{"formula": "a-SiO2 with a surface OH coverage of 4.1 per nm²", "case": "reaction benzaldehyde → C7H6O* (in which the surface's O-Si bond parts), 1.45 nm² cell, gas at 10 Pa", "xc": "transition-state theory on rev-vdW-DF2//r²SCAN+rVV10", "remark": "this method missed its lab check on sticking probabilities; one patch of a glass that a learned potential made; the slab has a lower form", "Arrhenius activation energy of the reaction from the adsorbed state (250 °C) [eV]": 2.01, "log10 of the rate constant of the reaction from the adsorbed state in s⁻¹ (250 °C)": -6.9, "log10 of the reverse rate constant in s⁻¹ (250 °C)": -5.0, "log10 of the reaction probability per collision (250 °C)": -14.3}